Calculated properties

According to r2SCAN, HfFeCu2 [Fm-3m] has a net spin moment of 0.63 μ_B/atom.

At the r2SCAN level, Ti5Nb2Mn9Zn2 [P1] (remark: the magnetic order is undecided) shows a net spin moment of 0.00 μ_B/atom.

According to r2SCAN, Mg2RhH4 [Immm] has a net spin moment of 0.00 μ_B/atom.

According to r2SCAN, Sr3ScTiO6 [R-3c] (remark: the magnetic order is undecided) has a net spin moment of 0.00 μ_B/atom.

At the r²SCAN+U level, La2Cr2O5 [P42/m] shows a net spin moment of 0.00 μ_B/atom.

According to r²SCAN+U, SrFeO(BO3) [Pnma] has a net spin moment of 0.00 μ_B/atom.

At the r²SCAN+U level, BaYNiO4 [P2_1/c] (remark: the magnetic order is undecided) shows a net spin moment of 0.14 μ_B/atom.

At the r2SCAN level, Zn2ZrGeN4 [Cm] shows a net spin moment of 0.00 μ_B/atom.